DFT results

According to r²SCAN, a substitutional Zr impurity at the Si site in IrSi in Pnma, No. 62 has a Bader charge on Zr of 1.81 e, a magnetic moment on the Zr atom of 0 μB, a relaxation volume of 10.2 Å^3, a shortest Zr-Ir interatomic distance of 2.56 Å and a shortest Zr-Si interatomic distance of 2.89 Å.

At the LAK on r²SCAN geometries level, a Ga atom (bonded to 4 O; 3.32 Å from the defect) at interstitial H (charge -1; as a hydroxyl; nearest metals Ga at 2.4 Å, Ga at 2.5 Å, Ga at 2.5 Å, Ga at 2.7 Å and Ga at 2.8 Å) in a-InGaO (In:Ga = 1:5) (remark: such values missed their lab check; a learned potential made the glass; metals trap two of the electrons, and in HSE06 such forms are almost never as stable as charge +1; the sign means little, as η is near 1) shows a ⁷¹Ga quadrupole coupling constant (C_Q) of 13.6 MHz.

According to transition-state theory on r²SCAN+rVV10, the reaction Si-CH3 + CH3OH → Si-OCH3 + CH4 of one molecule with one Si-CH3 bond in organosilicate glass (SiCOH) with one methyl group to three Si (modelled as Si30C10O55H30) (at one 1.83 Å bond picked as typical, with the attacked Si bonded to O at 1.61, O at 1.62, O at 1.64 and C at 1.83 Å, and the leaving C to 3 H and 1 Si at angles of 110°, 111° and 112° to the bond) (remark: not checked against measurements; the glass is a bond-switching model; no tunnelling or back reaction) has a log10 of the frequency factor in s⁻¹ at 900 °C, zero-point term included of 13.3.

At the r²SCAN+rVV10 level, one O atom on free-standing pristine monolayer 1H-WSe2 (at its deepest site) (remark: a lower site may be missing) shows a distance d from the membrane midplane of 0.00 Å, an O Bader charge of -1.17 e, a site-projected magnetic moment of O inside its PAW sphere of 0.00 μB, a nearest-neighbor distance from guest O to sheet W of 1.99 Å, a maximum atomic displacement Δr_max within the membrane of 0.13 Å and a net spin moment of 0.00 μB.

According to HSE, Ti on Hf's site next to a vacancy of Si in HfSiO4 in I41/amd (charge -3, spin 1/2, about Cs symmetry, nucleus: Ti with 6 O at 1.75 to 2.39 Å, part of the defect, 3.73 Å from the atom with the most spin) (remark: not checked against measurements) has a nuclear quadrupole coupling constant CQ of ⁴⁷Ti of -22.8 MHz and a η of 0.50.

At the PBE0-D3(BJ)//ωB97X-D3(BJ) level, the protolytic elimination of HF from TiH2F2 + H2 to form TiH3F in the gas phase (remark: the same calculation in ωB97M-V missed its lab check on transition metals' reaction enthalpies) shows an enthalpy of reaction at 298 K of 219.1 kJ/mol.

At the r²SCAN level, oxygen vacancy in amorphous indium–magnesium–zinc oxide (In:Mg:Zn atomic ratio 3:1:2) (Fermi level at the conduction band edge, relative to ½O2) (remark: a learned potential made the glass; not checked against measurements; some of its traps are shallow in r2SCAN, and may ionise in a larger cell) shows a σ(E_f) over sites, q = 0 of 0.46 eV.

At the r²SCAN+rVV10 level, the band of the Mo-O stretch of O bonded to Hf and Mo (one mode per cell) at the reacting site before the step O-H* + O-MoO2Cl* → (O)2MoO2* + HCl (earlier: MoO2Cl2 binds at O-H and loses Cl as HCl) on hydroxyl-covered monoclinic HfO2(001) with 7.6 bridged OH groups per nm² (cell area 1.1 nm²) (remark: such values missed their lab check in r2SCAN+rVV10) shows a band position (harmonic approximation) of 876 cm⁻¹ and a harmonic frequency ω of the deuterated analog (D for H) of 875 cm⁻¹.

At the ωB97M-V//r²SCAN+rVV10 level, the reaction PH3(g) + Cl* → PH2* + HCl(g) (exchange with a surface group; the two bonds swap partners) at a surface Ge atom on Cl/Ge(110) (1.36 nm² surface cell) (remark: not checked against measurements; includes the strain of a crowded layer) shows an adsorption energy before reaction, E(adsorbed) − E(separated) of -0.21 eV, an energy change on going from the separated reactants to the separated products of 0.02 eV, a ΔE_rxn from the separated reactants to the adsorbed products, prior to desorption of -0.19 eV and a product desorption energy of 0.21 eV.

According to HISS, a substitutional Au impurity at the Ga site in β-Ga2O3 (Ga site with 6 O ligands, mean bond length 2.00 Å, net spin moment 0 μB when the charge is +2 and 1 μB when it is +1) (remark: such values missed their lab check) has a spectral width of the emission at T = 0 K (e⁻ capture, initial q = +2) of 0.58 eV.

At the r²SCAN-D4/SMD//B3LYP-D4 level, HF2⁻-induced splitting of Si(OSiH3)F2-OSiH3 (SiO2 model cluster) at its Si–O bond under aqueous conditions (associative attack at 1 molar etchant, with 6 more water molecules included explicitly) (remark: this method missed its lab check; in ωB97M-V/SMD it lies below a neighboring minimum, so is no barrier from that side) shows a TS3 free energy referenced to the free reactants (H transfer, 25 °C) of -7.7 kJ/mol.

At the RPBE//r²SCAN+rVV10 level, the reaction Cu(dmpe)* + 2 Cl* → Cu vacancy + CuCl2(dmpe)(g) (dmpe = 1,2-bis(dimethylphosphino)ethane) at a top Cu atom (originally bonded to 4 Cl) on CuCl2 (001) surface (1.67 nm² surface cell) (remark: not checked against measurements; a lower magnetic state may exist; a state may be metastable; its electronic state is in doubt) shows a ΔE_des of the etch product of 0.29 eV.